DFT results

GGA-PBEsol predicts that ordered Mg0.5Zn0.5O (space group Pmc21) has a V/N of 11.9 Å3/atom.
PET-OMat-S (machine-learned potential) predicts that NaCl-type SrSe (remark: without LO-TO splitting) has a highest optical phonon frequency at Γ of 127 cm^-1. In the lab, it shows a zone-centre TO phonon of 141 cm⁻¹.
GGA-PBE gives rocksalt TiN an E_form of -1.79 eV/atom. Experimentally, it has a formation enthalpy of -337.6 kJ/mol, or -1.749 eV/atom (298.15 K).
GGA-PBEsol gives CdHgZnTe3 (space group P3m1) an E_form of -0.29 eV/atom.
LDA gives Sn3CGe2 (space group P3m1) (remark: doubtful) an electronic density of states near the Fermi level (within about 0.2 eV) of 0.111 states/eV per atom.
MACE-MPA-0+D3(BJ) (machine-learned potential) predicts that LiBiZr2S6 (space group Pmm2) has a V/N of 25.5 Å3/atom.
MACE-MPA-0 (machine-learned potential) gives Tl4PtNiH4 (space group P4/mmm) a V/N of 17.8 Å3/atom.
LAK gives ordered Sc0.5In0.5N (space group C2/m) a calculated band gap Eg of 2.10 eV.